| Crystal | System | Theory | Remark | log10 of the equilibrium fractional coverage by the intact molecule at 250 °C, ignoring reactions |
|---|---|---|---|---|
| a-SiO2 with a surface OH coverage of 4.1 per nm² | bis(cyclopentadienyl)dimethylhafnium adsorbed on a full inhibitor layer of trimethoxy(propyl)silane (bound by Si(nPr)(OMe)3 + H* → SiC5H13O2* + CH4O; 2.8 per nm²), 1.45 nm² cell, gas at 10 Pa | transition-state theory on rev-vdW-DF2//r²SCAN+rVV10 | not checked against measurements; one patch of a glass that a learned potential made; the slab has a lower form; with estimated vibrations | -9.4 |